Computed values

Ga2S3 (R-3m, no. 166) | r2SCAN+rVV10 | magnetization M 0.0 μB per atom
Co3Al2O6 (C2/m, no. 12) | r2SCAN+U | magnetization M 0.0 μB per atom
Lu2YC (Immm, no. 71) | r2SCAN+D4 | magnetization M 0.0 μB per atom
BeAlAsTe (R3m, no. 160) | HSE06+D3 | magnetization M 0.0 μB per atom
LiMgNiZn3 (R3m, no. 160) | DFT-HSE06 | magnetization M 0.0 μB per atom
ScTi3Sn7SbO16 (C2/m, no. 12) | DFT-PBEsol | magnetization M 0.0 μB per atom
Li15IrNb2O15 (C2/m, no. 12) | DFT-r2SCAN (remark: the magnetic order is undecided) | magnetization M 0.1 μB per atom
Hf2(O2)(PO4)2 (Cmce) | DFT-r2SCAN | magnetization M 0.0 μB per atom